First-principles data

Rb3CdH5 (I4/mcm) by DFT-r2SCAN (remark: without LO-TO splitting) -> highest phonon wavenumber at q = 0 (without LO–TO splitting) 1432 cm-1